DFT results

Formula, Space group, System, Method, Remark, Result
CdMgO6Sn2, Cm, "neutral O vacancy defect (site 2 of 6), 30-atom simulation cell, with respect to the elemental phases", SevenNet-l3i5 (machine-learned potential), -, formation energy 3.71 eV
GaLi2SbZn2, Pm, "neutral Ga antisite on the Sb site (next to 6 Li and 5 Zn), 36-atom supercell", GGA-PBE, -, average DOS within approximately ±0.4 eV of the Fermi level 0.241 states/eV per atom
Pt2Se6Sn, P-3m1, "Sb substituting for Se (site 1 of 3), substituted fraction x = 1/24", GGA-PBE, -, average DOS within approximately ±0.4 eV of the Fermi level 0.192 states/eV per atom
lithium selenide (Li2Se), Immm, "Zn substituting for Li, +0.5% equibiaxial strain parallel to (110), Zn doping level 6.25%", GGA-PBE, -, calculated widest gap in the density of states around EF 2.053 eV; calculated energy gap between occupied and unoccupied states 0.000 eV
Cd4Te3Se, P-43m, -, GGA-PBEsol, -, polycrystalline shear modulus in the Voigt-Reuss-Hill approximation 14.33 GPa; VRH Young's modulus 38.77 GPa; highest Gamma-point phonon wavenumber of the calculated cell 165.9 cm⁻¹; enthalpy of mixing ΔH_mix from the F-43m end members CdTe and CdSe 9.787 meV per atom; νH 0.353; longitudinal sound velocity vl (polycrystalline) 3.297 km/s
S4TaW, P-6m2, "Cl substituting for S (next to 3 W), substituted fraction x = 1/16", optB88-vdW, -, average DOS within approximately ±0.4 eV of the Fermi level 0.386 states/eV per atom
Ga2AlSb3, Imm2, -, PET-OMat-S (machine-learned potential), -, V/N 30.1 Å3/atom
GePbSSe, Pmn2_1, -, HSE, "doubtful: the step to a band edge, which was taken from another method's bands, may not hold here", calculated Eg^dir 0.704 eV